[PBEsol ΔSCF on r²SCAN+rVV10 geometries] fluorinated m-HfO2(001) with 7.6 bridging F/nm², surface Hf atom (bonded to 5 O and 2 F, and to F of the adsorbate; 1.3 Å below the adsorbate-free surface's top heavy atom) beside reacted NF3 (split into NO (with O from the slab, with no bond to the surface) and 3 × F (on Hf)), surface coverage 0.95 nm⁻² (remark: its lab check passed, but had no case like this; one of several forms of this termination; the surface is metastable, as it has a lower form; its calibration, in a metal, may not carry over; other products may be lower; less sure for a transition metal in a compound): Hf 4f7/2 core-level binding energy (CLBE, from the surface's pre-adsorption vacuum level, aligned to one measured peak) = 22.60 eV
[HSE06 ΔSCF on r²SCAN+rVV10 geometries] pristine β-Si3N4(10-10), Hf atom (bonded to 4 Cl, and to 2 N of the surface) of intact adsorbed HfCl4, surface coverage 0.76 nm⁻² (remark: its lab check passed, but had no case like this; partly dissociated, with a bond stretched by over 18%; its calibration, in a metal, may not carry over; at best metastable, as a reacted form is lower; less sure, as electrons probably drifted into a level that the hole pulls down; less sure for a transition metal in a compound): Hf 4f7/2 core-level binding energy (CLBE, from the surface's pre-adsorption vacuum level, aligned to one measured peak) = 24.17 eV